TiAgIr2 [P4/mmm]
functional: PET-OMat-S (machine-learned potential)
formation energy: -0.29 eV/atom

GaAl2As2Sb [P3m1]
functional: PET-OMAD-S (machine-learned potential)
remark: without LO-TO splitting
highest zone-center phonon: 354 cm-1

ScInN2 [R-3m]
functional: AM05
calculated band gap: 0.95 eV

ZnVAsO6 [Cm]
functional: vdW-DF
formation energy: -1.71 eV/atom

ZrRu3C [Pm-3m], at 2 gigapascals
functional: PBE+rVV10L
lowest optical phonon at the zone centre (negative if imaginary): 164.6 cm⁻¹

Sr3CdNb2O9 [P-3m1]
functional: DFT (LDA)
remark: doubtful: it includes the strain energy of another functional's geometry
formation energy: -3.09 eV/atom

TaV5CN5 [P3m1]
functional: PET-OMAD-S (machine-learned potential)
bulk modulus: 289 GPa

CoNi2Si6 [P-3m1], +1% biaxial strain in the (0001) plane, other dimensions held
functional: DFT-PBE
mean distance to the nearest neighbour: 2.329 Å
shortest distance from Si to its first shell of neighbours: 2.292 Å
longest distance from Si to its first shell of neighbours: 2.725 Å